| Crystal | Symmetry | Case | measured | Theory | Remark | Result |
|---|---|---|---|---|---|---|
| rhombohedral AlSiS3 | R-3 | temperature: 300 | - | r2SCAN+rVV10 | - | largest principal value of the r2SCAN BTE lattice thermal conductivity tensor at 300 K 18.73 W/(m·K); average lattice thermal conductivity κL at 300 K without isotope scattering (Boltzmann transport equation, r2SCAN) 13.50 W/(m·K); Γ_4ph/Γ_total of heat-carrying phonons at 300 K (r2SCAN, BTE) 4.0 %; thermal-conductivity-weighted median phonon mean free path at 300 K from r2SCAN BTE calculations 58.9 nm; lattice contribution to the thermal conductivity along a at 300 K (Boltzmann transport, r2SCAN functional) 18.73 W/(m·K); κL along b at 300 K (r2SCAN, phonon BTE) 18.73 W/(m·K) |
| chalcopyrite ZnGeSb2 | I-42d | - | - | r2SCAN+rVV10 | - | largest principal value of the r2SCAN BTE lattice thermal conductivity tensor at 300 K 16.93 W/(m·K) |
| Cs3Rb6Tl3Re12Te29Se | R3 | temperature: 300 | - | r2SCAN+rVV10 | - | largest principal value of the r2SCAN BTE lattice thermal conductivity tensor at 300 K 0.20 W/(m·K); average lattice thermal conductivity κL at 300 K without isotope scattering (Boltzmann transport equation, r2SCAN) 0.19 W/(m·K); Γ_4ph/Γ_total of heat-carrying phonons at 300 K (r2SCAN, BTE) 22.0 %; thermal-conductivity-weighted median phonon mean free path at 300 K from r2SCAN BTE calculations 22.4 nm; lattice contribution to the thermal conductivity along a at 300 K (Boltzmann transport, r2SCAN functional) 0.19 W/(m·K); κL along b at 300 K (r2SCAN, phonon BTE) 0.19 W/(m·K) |
| cubic Ga4K4Ge12Si7 | P-43n | temperature: 300 | - | r²SCAN | - | largest principal value of the r2SCAN BTE lattice thermal conductivity tensor at 300 K 5.59 W/(m·K); average lattice thermal conductivity κL at 300 K without isotope scattering (Boltzmann transport equation, r2SCAN) 5.70 W/(m·K); 4ph share of heat-carrying phonon scattering at T = 300 K in r2SCAN 10 %; thermal-conductivity-weighted median phonon mean free path at 300 K from r2SCAN BTE calculations 186.1 nm; lattice contribution to the thermal conductivity along a at 300 K (Boltzmann transport, r2SCAN functional) 5.59 W/(m·K); κL along b at 300 K (r2SCAN, phonon BTE) 5.59 W/(m·K) |
| monoclinic Zr2HfN4 | C2/m | temperature: 300 | - | r²SCAN | - | largest principal value of the r2SCAN BTE lattice thermal conductivity tensor at 300 K 14.72 W/(m·K); average lattice thermal conductivity κL at 300 K without isotope scattering (Boltzmann transport equation, r2SCAN) 9.44 W/(m·K); Γ_4ph/Γ_total of heat-carrying phonons at 300 K (r2SCAN, BTE) 11.7 %; thermal-conductivity-weighted median phonon mean free path at 300 K from r2SCAN BTE calculations 12.6 nm; lattice contribution to the thermal conductivity along a at 300 K (Boltzmann transport, r2SCAN functional) 7.19 W/(m·K); κL along b at 300 K (r2SCAN, phonon BTE) 14.72 W/(m·K) |
| rhombohedral V2ZrCrO6 | R3 | temperature: 300 | - | r²SCAN | without scattering by spins | largest principal value of the r2SCAN BTE lattice thermal conductivity tensor at 300 K 15.95 W/(m·K); average lattice thermal conductivity κL at 300 K without isotope scattering (Boltzmann transport equation, r2SCAN) 15.87 W/(m·K); lattice contribution to the thermal conductivity along a at 300 K (Boltzmann transport, r2SCAN functional) 15.56 W/(m·K); κL along b at 300 K (r2SCAN, phonon BTE) 15.56 W/(m·K); lattice thermal conductivity κL in the c direction at 300 K from the phonon BTE with the r2SCAN functional 15.95 W/(m·K) |
| tetragonal ordered Hg0.5Zn0.5Te | I-42d | temperature: 300 | - | r²SCAN | - | largest principal value of the r2SCAN BTE lattice thermal conductivity tensor at 300 K 1.14 W/(m·K); average lattice thermal conductivity κL at 300 K without isotope scattering (Boltzmann transport equation, r2SCAN) 1.07 W/(m·K); Γ_4ph/Γ_total of heat-carrying phonons at 300 K (r2SCAN, BTE) 28.7 %; thermal-conductivity-weighted median phonon mean free path at 300 K from r2SCAN BTE calculations 49.5 nm; lattice contribution to the thermal conductivity along a at 300 K (Boltzmann transport, r2SCAN functional) 1.03 W/(m·K); κL along b at 300 K (r2SCAN, phonon BTE) 1.03 W/(m·K) |
| BeSnP2 | I-42d | temperature: 300 | - | r2SCAN+rVV10 | - | largest principal value of the r2SCAN BTE lattice thermal conductivity tensor at 300 K 36.58 W/(m·K); average lattice thermal conductivity κL at 300 K without isotope scattering (Boltzmann transport equation, r2SCAN) 41.58 W/(m·K); Γ_4ph/Γ_total of heat-carrying phonons at 300 K (r2SCAN, BTE) 6.6 %; thermal-conductivity-weighted median phonon mean free path at 300 K from r2SCAN BTE calculations 413.8 nm; lattice contribution to the thermal conductivity along a at 300 K (Boltzmann transport, r2SCAN functional) 36.58 W/(m·K); κL along b at 300 K (r2SCAN, phonon BTE) 36.58 W/(m·K) |
| Cs3BiTe3 | Pnma | - | - | r2SCAN+rVV10 | - | largest principal value of the r2SCAN BTE lattice thermal conductivity tensor at 300 K 0.27 W/(m·K) |
| orthorhombic Al4O9B2 | Cmc21 | temperature: 300 | - | r²SCAN | - | largest principal value of the r2SCAN BTE lattice thermal conductivity tensor at 300 K 18.63 W/(m·K); average lattice thermal conductivity κL at 300 K without isotope scattering (Boltzmann transport equation, r2SCAN) 12.86 W/(m·K); Γ_4ph/Γ_total of heat-carrying phonons at 300 K (r2SCAN, BTE) 10.3 %; thermal-conductivity-weighted median phonon mean free path at 300 K from r2SCAN BTE calculations 54.6 nm; lattice contribution to the thermal conductivity along a at 300 K (Boltzmann transport, r2SCAN functional) 18.63 W/(m·K); κL along b at 300 K (r2SCAN, phonon BTE) 9.46 W/(m·K) |
| BaNiO3 | P63cm | temperature: 300 | - | r²SCAN | - | largest principal value of the r2SCAN BTE lattice thermal conductivity tensor at 300 K 37.59 W/(m·K); average lattice thermal conductivity κL at 300 K without isotope scattering (Boltzmann transport equation, r2SCAN) 15.63 W/(m·K); Γ_4ph/Γ_total of heat-carrying phonons at 300 K (r2SCAN, BTE) 11.7 %; thermal-conductivity-weighted median phonon mean free path at 300 K from r2SCAN BTE calculations 20.1 nm; lattice contribution to the thermal conductivity along a at 300 K (Boltzmann transport, r2SCAN functional) 2.58 W/(m·K); κL along b at 300 K (r2SCAN, phonon BTE) 2.58 W/(m·K) |
| tetragonal PdKCsC2 | P41212 | temperature: 300 | - | r²SCAN | - | largest principal value of the r2SCAN BTE lattice thermal conductivity tensor at 300 K 2.73 W/(m·K); average lattice thermal conductivity κL at 300 K without isotope scattering (Boltzmann transport equation, r2SCAN) 2.06 W/(m·K); Γ_4ph/Γ_total of heat-carrying phonons at 300 K (r2SCAN, BTE) 17.8 %; thermal-conductivity-weighted median phonon mean free path at 300 K from r2SCAN BTE calculations 6.5 nm; lattice contribution to the thermal conductivity along a at 300 K (Boltzmann transport, r2SCAN functional) 2.73 W/(m·K); κL along b at 300 K (r2SCAN, phonon BTE) 2.73 W/(m·K) |
| cubic Mo4SiO8 | F-43m | temperature: 300 | - | r²SCAN | - | largest principal value of the r2SCAN BTE lattice thermal conductivity tensor at 300 K 31.25 W/(m·K); average lattice thermal conductivity κL at 300 K without isotope scattering (Boltzmann transport equation, r2SCAN) 33.00 W/(m·K); Γ_4ph/Γ_total of heat-carrying phonons at 300 K (r2SCAN, BTE) 2.7 %; thermal-conductivity-weighted median phonon mean free path at 300 K from r2SCAN BTE calculations 235.5 nm; lattice contribution to the thermal conductivity along a at 300 K (Boltzmann transport, r2SCAN functional) 31.25 W/(m·K); κL along b at 300 K (r2SCAN, phonon BTE) 31.25 W/(m·K) |
| 3C-AlN | - | temperature: 300, grain: 20 | AlN (P63mc): thermal conductivity = 250 W/(m K) (ceramic) | r2SCAN+rVV10 | - | largest principal value of the r2SCAN BTE lattice thermal conductivity tensor at 300 K 321.45 W/(m·K); average lattice thermal conductivity κL at 300 K without isotope scattering (Boltzmann transport equation, r2SCAN) 321.81 W/(m·K); Γ_4ph/Γ_total of heat-carrying phonons at 300 K (r2SCAN, BTE) 2.0 %; thermal-conductivity-weighted median phonon mean free path at 300 K from r2SCAN BTE calculations 173.3 nm; lattice contribution to the thermal conductivity along a at 300 K (Boltzmann transport, r2SCAN functional) 321.45 W/(m·K); κL along b at 300 K (r2SCAN, phonon BTE) 321.45 W/(m·K) |
| sulvanite-type VCu3Te4 | P-43m | temperature: 300 | - | r²SCAN | - | largest principal value of the r2SCAN BTE lattice thermal conductivity tensor at 300 K 6.44 W/(m·K); average lattice thermal conductivity κL at 300 K without isotope scattering (Boltzmann transport equation, r2SCAN) 6.58 W/(m·K); Γ_4ph/Γ_total of heat-carrying phonons at 300 K (r2SCAN, BTE) 12.1 %; thermal-conductivity-weighted median phonon mean free path at 300 K from r2SCAN BTE calculations 101.0 nm; lattice contribution to the thermal conductivity along a at 300 K (Boltzmann transport, r2SCAN functional) 6.44 W/(m·K); κL along b at 300 K (r2SCAN, phonon BTE) 6.44 W/(m·K) |
| Ag2CdGeS4 | Pna21 | - | - | r²SCAN | - | largest principal value of the r2SCAN BTE lattice thermal conductivity tensor at 300 K 0.56 W/(m·K) |
| monoclinic In2AgCsTe4 | C2/c | - | - | r²SCAN | - | largest principal value of the r2SCAN BTE lattice thermal conductivity tensor at 300 K 0.41 W/(m·K) |
| Mg2InPN4 | Pmn21 | - | - | r²SCAN | - | largest principal value of the r2SCAN BTE lattice thermal conductivity tensor at 300 K 33.76 W/(m·K) |
| 4H-ZnS | P63mc | temperature: 300 | ZnS (wurtzite, P63mc): thermal conductivity = 27 W/(m K) (in the basal plane) | r²SCAN | - | largest principal value of the r2SCAN BTE lattice thermal conductivity tensor at 300 K 31.30 W/(m·K); average lattice thermal conductivity κL at 300 K without isotope scattering (Boltzmann transport equation, r2SCAN) 33.47 W/(m·K); Γ_4ph/Γ_total of heat-carrying phonons at 300 K (r2SCAN, BTE) 17.9 %; thermal-conductivity-weighted median phonon mean free path at 300 K from r2SCAN BTE calculations 326.5 nm; lattice contribution to the thermal conductivity along a at 300 K (Boltzmann transport, r2SCAN functional) 31.30 W/(m·K); κL along b at 300 K (r2SCAN, phonon BTE) 31.30 W/(m·K) |
| 2H-CuScO2 | P63/mmc | temperature: 300 | - | r²SCAN | - | largest principal value of the r2SCAN BTE lattice thermal conductivity tensor at 300 K 29.79 W/(m·K); average lattice thermal conductivity κL at 300 K without isotope scattering (Boltzmann transport equation, r2SCAN) 24.04 W/(m·K); Γ_4ph/Γ_total of heat-carrying phonons at 300 K (r2SCAN, BTE) 15.0 %; thermal-conductivity-weighted median phonon mean free path at 300 K from r2SCAN BTE calculations 110.6 nm; lattice contribution to the thermal conductivity along a at 300 K (Boltzmann transport, r2SCAN functional) 20.34 W/(m·K); κL along b at 300 K (r2SCAN, phonon BTE) 20.34 W/(m·K) |
| Sn2TeSe | R3m | - | - | r2SCAN+rVV10 | - | largest principal value of the r2SCAN BTE lattice thermal conductivity tensor at 300 K 1.34 W/(m·K) |
| tetragonal In2CuAsTe2 | I-4m2 | - | - | r2SCAN+rVV10 | - | largest principal value of the r2SCAN BTE lattice thermal conductivity tensor at 300 K 9.74 W/(m·K) |
| monoclinic Ta7Cu6LuO22 | C2 | temperature: 300 | - | r²SCAN | - | largest principal value of the r2SCAN BTE lattice thermal conductivity tensor at 300 K 2.19 W/(m·K); average lattice thermal conductivity κL at 300 K without isotope scattering (Boltzmann transport equation, r2SCAN) 2.00 W/(m·K); Γ_4ph/Γ_total of heat-carrying phonons at 300 K (r2SCAN, BTE) 15.8 %; lattice contribution to the thermal conductivity along a at 300 K (Boltzmann transport, r2SCAN functional) 2.18 W/(m·K); κL along b at 300 K (r2SCAN, phonon BTE) 2.17 W/(m·K); lattice thermal conductivity κL in the c direction at 300 K from the phonon BTE with the r2SCAN functional 1.75 W/(m·K) |
| hexagonal MoZnN2 | P63mc | temperature: 300, grain: 20 | - | r²SCAN | - | largest principal value of the r2SCAN BTE lattice thermal conductivity tensor at 300 K 22.01 W/(m·K); average lattice thermal conductivity κL at 300 K without isotope scattering (Boltzmann transport equation, r2SCAN) 20.27 W/(m·K); Γ_4ph/Γ_total of heat-carrying phonons at 300 K (r2SCAN, BTE) 6.0 %; thermal-conductivity-weighted median phonon mean free path at 300 K from r2SCAN BTE calculations 26.3 nm; lattice contribution to the thermal conductivity along a at 300 K (Boltzmann transport, r2SCAN functional) 22.01 W/(m·K); κL along b at 300 K (r2SCAN, phonon BTE) 22.01 W/(m·K) |
| monoclinic LaYO4 | Cm | - | - | r²SCAN | - | largest principal value of the r2SCAN BTE lattice thermal conductivity tensor at 300 K 9.38 W/(m·K) |
| RaCd2Sb2 | Pnma | temperature: 300 | - | r2SCAN+rVV10 | - | largest principal value of the r2SCAN BTE lattice thermal conductivity tensor at 300 K 1.16 W/(m·K); average lattice thermal conductivity κL at 300 K without isotope scattering (Boltzmann transport equation, r2SCAN) 0.82 W/(m·K); Γ_4ph/Γ_total of heat-carrying phonons at 300 K (r2SCAN, BTE) 12.1 %; thermal-conductivity-weighted median phonon mean free path at 300 K from r2SCAN BTE calculations 11.5 nm; lattice contribution to the thermal conductivity along a at 300 K (Boltzmann transport, r2SCAN functional) 0.59 W/(m·K); κL along b at 300 K (r2SCAN, phonon BTE) 1.16 W/(m·K) |
| Zn2SiO4 | I-42d | temperature: 300 | - | r²SCAN | - | largest principal value of the r2SCAN BTE lattice thermal conductivity tensor at 300 K 11.00 W/(m·K); average lattice thermal conductivity κL at 300 K without isotope scattering (Boltzmann transport equation, r2SCAN) 10.73 W/(m·K); Γ_4ph/Γ_total of heat-carrying phonons at 300 K (r2SCAN, BTE) 6.5 %; thermal-conductivity-weighted median phonon mean free path at 300 K from r2SCAN BTE calculations 80.8 nm; lattice contribution to the thermal conductivity along a at 300 K (Boltzmann transport, r2SCAN functional) 10.21 W/(m·K); κL along b at 300 K (r2SCAN, phonon BTE) 10.21 W/(m·K) |
| tetragonal Al4GaCuSe8 | P-42m | - | - | r²SCAN | - | largest principal value of the r2SCAN BTE lattice thermal conductivity tensor at 300 K 7.03 W/(m·K) |
| orthorhombic VCsO3 | Pbcm | temperature: 300 | - | r²SCAN | - | largest principal value of the r2SCAN BTE lattice thermal conductivity tensor at 300 K 1.68 W/(m·K); average lattice thermal conductivity κL at 300 K without isotope scattering (Boltzmann transport equation, r2SCAN) 0.92 W/(m·K); Γ_4ph/Γ_total of heat-carrying phonons at 300 K (r2SCAN, BTE) 34.5 %; thermal-conductivity-weighted median phonon mean free path at 300 K from r2SCAN BTE calculations 2.1 nm; lattice contribution to the thermal conductivity along a at 300 K (Boltzmann transport, r2SCAN functional) 0.44 W/(m·K); κL along b at 300 K (r2SCAN, phonon BTE) 0.62 W/(m·K) |
| cubic Sc2Lu2C3 | I213 | temperature: 300 | - | r²SCAN | - | largest principal value of the r2SCAN BTE lattice thermal conductivity tensor at 300 K 5.30 W/(m·K); average lattice thermal conductivity κL at 300 K without isotope scattering (Boltzmann transport equation, r2SCAN) 5.38 W/(m·K); Γ_4ph/Γ_total of heat-carrying phonons at 300 K (r2SCAN, BTE) 9.2 %; thermal-conductivity-weighted median phonon mean free path at 300 K from r2SCAN BTE calculations 32.1 nm; lattice contribution to the thermal conductivity along a at 300 K (Boltzmann transport, r2SCAN functional) 5.30 W/(m·K); κL along b at 300 K (r2SCAN, phonon BTE) 5.30 W/(m·K) |
| orthorhombic HfBaS3 | Pnma | temperature: 300 | - | r2SCAN+rVV10 | - | largest principal value of the r2SCAN BTE lattice thermal conductivity tensor at 300 K 1.98 W/(m·K); average lattice thermal conductivity κL at 300 K without isotope scattering (Boltzmann transport equation, r2SCAN) 1.88 W/(m·K); Γ_4ph/Γ_total of heat-carrying phonons at 300 K (r2SCAN, BTE) 8.8 %; thermal-conductivity-weighted median phonon mean free path at 300 K from r2SCAN BTE calculations 7.8 nm; lattice contribution to the thermal conductivity along a at 300 K (Boltzmann transport, r2SCAN functional) 1.92 W/(m·K); κL along b at 300 K (r2SCAN, phonon BTE) 1.98 W/(m·K) |
| orthorhombic Cu2SiSe2S | Cmc21 | - | - | r²SCAN | - | largest principal value of the r2SCAN BTE lattice thermal conductivity tensor at 300 K 4.67 W/(m·K) |